Calculated properties

OH-terminated amorphous HfO2 (6.7 OH nm⁻²), reaction O-H* + MoO2Cl2 → O-MoO2Cl* + HCl at a full inhibitor layer of butylphosphonic acid (bound by BuPO3H2 + OH* → PC4H10O3* + H2O; 3.3 per nm²), less one molecule per cell,, at a gas pressure of 10 Pa, in a 1.19 nm² simulation cell / transition-state theory on r2SCAN+rVV10 (remark: not checked against measurements; one patch of a glass that a learned potential made; with estimated vibrations) / E_a(from adsorbed state, 400 °C) in the Arrhenius rate law 0.82 eV / log10 of the attempt frequency for reaction from the adsorbed state in s⁻¹ at 400 °C 13.2 / log k (base 10, k in s⁻¹) for the surface reaction from the adsorbed state at 400 °C 7.1 / log10(k_rev/s⁻¹) at 400 °C 10.9 / log10 of the reactive uptake coefficient at 400 °C -3.3
As substituting for one Sc atom at a depth of 2.6 Å in Al/Sc-terminated Al3Sc(111), off-site relaxation of As / rev-vdW-DF2 / z(As) − z(top atoms of clean surface) -1.75 Å / shift of As from its lattice site 1.00 Å / As–Al NN distance 2.60 Å / As–Sc NN distance 3.08 Å / Bader charge of the arsenic atom -1.57 e / maximum host-atom displacement 0.48 Å
silicon (Si), Mo on a lattice site, charge 0, spin 1, about Td symmetry, nucleus: Si with 3 Si at 2.35 Å and 1 Mo at 2.45 Å, 2.45 Å from the atom with the most spin, mean of 4 alike / r2SCAN on HSE06 geometries / site spin magnetisation (Voronoi-cell integration) 0.007 electrons
amorphous Al2O3 with 7.2 OH per nm², reaction MoCl5 → MoCl4* + Cl* at a full inhibitor layer of hexanethiol (bound by HexSH + OH* → C6H13S* + H2O; 4.5 per nm²), less one molecule per cell,, 1.11 nm² cell, gas at 10 Pa / transition-state theory on HSE06-D3(BJ)//r2SCAN+rVV10 (remark: not checked against measurements; one patch of a glass that a learned potential made; the slab has a lower form; the top may be a constrained point on the way into the layer; with estimated vibrations) / log k (base 10, k in s⁻¹) for the surface reaction from the adsorbed state at 400 °C 4.8
OH-terminated amorphous SiO2 (4.1 OH nm⁻²), MoCl5 adsorbed on a full inhibitor layer of pinacolborane (bound by HBpin + H* → BC6H12O2* + H2; 2.8 per nm²), at a gas pressure of 10 Pa, in a 1.45 nm² simulation cell / transition-state theory on rev-vdW-DF2//r2SCAN+rVV10 (remark: not checked against measurements; one patch of a glass that a learned potential made; the reference layer relaxed to a lower form; the slab has a lower form; with estimated vibrations) / log₁₀ of the equilibrium fractional surface coverage of the undissociated molecule at 400 °C, reactions excluded -9.2
amorphous InGaZnO4 (cooled at 3 K/ps), O atom (bonded to 1 In, 1 Ga and 1 Zn; 2.98 Å from the defect) at an O vacancy (charge 0; the missing O was bonded to 1 In, 1 Ga and 2 Zn; nearest metals Ga at 1.6 Å, Zn at 1.9 Å, Zn at 2.5 Å, In at 2.5 Å and Ga at 3.5 Å) / r²SCAN (remark: not checked against measurements; a learned potential made the glass; with the core hole its sign may differ) / initial-state oxygen 1s core-electron binding energy minus its mean value in the film without defects -0.62 eV / O 1s binding energy shift in the initial-state approximation, relative to the same atom without the defect -0.33 eV
rock salt GaN with Er on 41.7% of the cation sites, stress-free, one quasi-random Ga28Er20N48 cell / r²SCAN (remark: the same calculation in r2SCAN+rVV10 missed its lab check) / energy above the wurtzite phase 344.4 meV per formula unit
gaseous (SiCl3)2O, name: hexachlorodisiloxane / ωB97M-V//ωB97X-D3(BJ) / vertical ionization potential 11.81 eV / AIE 10.88 eV / EA_ad 0.73 eV
AlN (wurtzite), Mg content 12.5% and Mo content 4.17% of cation sites, zero stress, single Al40Mg6Mo2N48 SQS, monodomain state / HSE (remark: the same calculation in r2SCAN+rVV10 missed its lab check) / d33 8.6 pm/V / d31 -3.1 pm/V / d15 -2.5 pm/V / clamped-film piezoelectric coefficient d33,f along c 6.25 pm/V
the gas-phase ion-pair formation e⁻ + TiHF3 → TiF3⁺ + H⁻ + e⁻ / ωB97M-V//ωB97X-D3(BJ) (remark: not checked against measurements) / thermochemical threshold at 0 K 11.02 eV
N at the Σ5 (310)[001] symmetric tilt grain boundary in bcc Mo, 1.27 solute atoms per nm² / GGA-PBEsol (remark: the same calculation in r2SCAN missed its lab check) / min. E_seg, E(most stable segregation site) − E(most stable site in bulk Mo) -1.90 eV
Pt(MeCp)Me3 adsorbed on bare TiN(100), coverage 0.86 × 10¹⁴ cm⁻², molecular state / r2SCAN+rVV10 (remark: partly dissociated, with a bond stretched by over 18%) / E_def(surface) 1.11 eV / adsorbate contribution to the deformation energy 4.59 eV / interaction energy between the deformed adsorbate and the deformed surface -7.89 eV / E_c^nl contribution to E_ads -0.98 eV